{"compound": "wurtzite AlN", "system": "Sc on the Al site paired with Ge on the Al site, charge 0, spin 1/2, about C1 symmetry, nucleus: Sc with 4 N at 2.05 to 2.10 Å, part of the defect, 2.86 Å from the atom with the most spin", "method": "r²SCAN on HSE06 geometries", "remark": "transition-metal guests' couplings missed their lab check; this charge is never the stable one", "⁴⁵Sc isotropic hfc constant [MHz]": 36.6, "axial ⁴⁵Sc HFC parameter b (A∥ = A_iso + 2b) [MHz]": 21.8}